First-principles data

## Sr4Ni2AgAuAl8 in Cm, monoclinic
DFT-r2SCAN results
mean distance from Au to its 6 nearest neighbours: 2.617 Å
mean distance from Ag to its 6 nearest neighbours: 2.636 Å